First-principles data

Q: What does r2SCAN give for Ag6ZnSn [Amm2]?
A: The imaginary part of the interband dielectric function at 3 eV is 5.3 and the imaginary part of the interband dielectric function at 5 eV is 3.4.

Task: estimate the r2SCAN+rVV10 result for Br1 Sc1 Se1 [Pmmn].
Answer: scandium electric field gradient (V_zz) 1.10 ×10²¹ V/m², asymmetry parameter η of the Sc EFG tensor 0.03, Sc quadrupolar coupling magnitude 5.85 MHz, highest NQR transition frequency for Sc 1.25 MHz, selenium electric field gradient (V_zz) 3.28 ×10²¹ V/m² and asymmetry parameter η of the Se EFG tensor 0.39

Task: estimate the r2SCAN result for Pd14CuSi (palladium copper silicide) [Amm2].
Answer: DOS at the Fermi level 1.12 per eV per atom

Q: What does HSE06 give for Cl2 H2 Mn1 [C2/m]?
A: The largest absolute integrated magnetization in any Mn atomic sphere is 4.51 μ_B.

Task: estimate the HSE06 result for TaVTe3 (tantalum vanadium telluride) [C2/m].
Answer: theoretical band gap 0.14 eV

Q: What does r2SCAN give for NbCoIrGa intermetallic [I-4m2]?
A: The imaginary part of the interband dielectric function at 0.5 eV is 46, the imaginary part of the interband dielectric function at 0.75 eV is 32, the imaginary part of the interband dielectric function at 1 eV is 34, the imaginary part of the interband dielectric function at 1.25 eV is 33, the imaginary part of the interband dielectric function at 1.5 eV is 30 and the imaginary part of the interband dielectric function at 2 eV is 29.

Task: estimate the r2SCAN shifted to the HSE06 gap result for Al2 Ba5 Er2 O13 Zr1 [P63/mmc] (remark: 4f levels left out).
Answer: direct-transition absorption onset at α = 1 × 10⁴ cm⁻¹ 4.30 eV, theoretical absorption onset energy minus bandgap 0.39 eV, direct-transition absorption onset at α = 10 × 10⁴ cm⁻¹ 6.15 eV, coefficient of direct absorption for 589 nm light 0.00 per μm and ideal solar cell efficiency for a 0.5 μm thick absorber with direct absorption only 0.0 %

Q: What does r2SCAN give for Mn2ZnN (manganese zinc nitride) [C2/m]?
A: The ħω_p is 3.63 eV, the rms electron group velocity at E_F is 5.54 ×10⁵ m/s, the ρλ is 21.9 ×10⁻¹⁶ Ω m², the plasma frequency along the direction where it is lowest is 2.30 eV, the ω_p,max is 4.33 eV and the resistivity scaling figure of merit ρλ for the best axis is 16.6 ×10⁻¹⁶ Ω m².

Q: What does r2SCAN give for Sm2Fe17N3 (samarium iron nitride) [R-3m]?
A: The local magnetic moment on Sm excluding 4f moments is -0.13 μ_B and the local magnetic moment on N excluding 4f moments is 0.05 μ_B.

Q: What does r2SCAN shifted to the HSE06 gap give for La6AmO12 (lanthanum americium oxide) [R-3]?
A: The static index of refraction (electronic only) is 2.10, the optical permittivity ε_opt is 4.43, the n at 589 nm is 2.27, the birefringence in the long-wavelength limit is 0.068, the double refraction for 589 nm light is 0.136 and the direct-transition absorption onset at α = 1 × 10⁴ cm⁻¹ is 2.18 eV.

Task: estimate the r2SCAN result for Sr5Ag intermetallic [C2/m].
Answer: average partial charge on strontium by Bader partitioning 0.42 e and average partial charge on silver by Bader partitioning -2.10 e

Task: estimate the r2SCAN+rVV10 result for SiF4 [I-43m].
Answer: formation energy from the elements -3.40 eV/atom

Q: What does r2SCAN give for Sr2Pd5Cu5 intermetallic [Pmmm]?
A: The strontium 4d density of states at the Fermi energy per eV per strontium atom is 0.13, the palladium 4d density of states at the Fermi energy per eV per palladium atom is 0.18 and the copper 3d density of states at the Fermi energy per eV per copper atom is 0.073.

Q: What does r2SCAN+rVV10 give for Ba2LaGaSe5 (barium lanthanum gallium selenide) [P-1]?
A: The average Bader volume of Ba is 27.5 Å3, the average Bader volume of La is 22.1 Å3, the average Bader volume of Ga is 13.8 Å3 and the average Bader volume of Se is 36.6 Å3.

Q: What does r2SCAN give for Li3In2 intermetallic [R-3m]?
A: The indium 5s density of states at the Fermi energy per eV per indium atom is 0.043 and the indium 5p density of states at the Fermi energy per eV per indium atom is 0.40.

Q: What does r2SCAN give for PaGe3 (protactinium germanide) [Pm-3m]?
A: The wavelength of the reflectance dip is 480 nm and the R_min at the reflectivity dip is 54 %.

Task: estimate the r2SCAN result for CaIrF6·2H2O [P21/c].
Answer: paramagnetic Curie–Weiss temperature -0.24 K

Task: estimate the r2SCAN result for FeCo4Ga intermetallic [C2/m].
Answer: elastic shear modulus 86.2 GPa, Young's modulus E 223 GPa, Poisson's ratio 0.29, ρ 8.71 g/cm^3, bulk modulus −V(∂P/∂V) 180 GPa and elastic anisotropy (universal index) 2.5

Task: estimate the r2SCAN result for YSc2Mg intermetallic [P4mm].
Answer: color coordinate L* 78, CIELAB a* -3, b* value 2 and CIELAB chroma C* 4

Q: What does r2SCAN give for Na3Cd4F12 (sodium cadmium fluoride) [Im-3]?
A: The average Bader volume of Na is 8.9 Å3, the average Bader volume of Cd is 14.0 Å3 and the average Bader volume of F is 16.0 Å3.

Task: estimate the r2SCAN result for Sc5Co2Ge (scandium cobalt germanide) [I4/mcm].
Answer: average partial charge on scandium by Bader partitioning 1.37 e, average partial charge on cobalt by Bader partitioning -2.12 e and average partial charge on germanium by Bader partitioning -2.60 e

Q: What does r2SCAN give for Sr2CaAg6 [P6/mmm]?
A: The T_lum (film thickness 10 nm) is 41 %, the hyperbolic bandwidth is 0.00 eV and the absorptive part ε_2 of the interband dielectric function averaged from 800 to 2500 nm is 16.

Task: estimate the HSE06 result for Mn3PS8 [R-3m].
Answer: theoretical direct gap E_g^dir 0.34 eV

Q: What does r2SCAN give for Ba4PtAg intermetallic [P4/mmm]?
A: The imaginary part of the interband dielectric function at 3 eV is 4.2 and the imaginary part of the interband dielectric function at 5 eV is 3.1.